Q: What does GGA-PBEsol give for Ga2AlPAs2 (Imm2)?
A: The computed band gap is 0.93 eV.

Task: estimate the optB86b-vdW+U result for NbTiO4 (I-4m2).
Answer: computed band gap 0.00 eV

Task: estimate the r2SCAN+D3(BJ) result for alpha-BeCl2.
Answer: computed band gap 7.08 eV

Q: What does GGA-PBE give for a (0001)-oriented D024 TiPd3 surface (6.8 Å thick film)?
A: The computed band gap is 0.00 eV.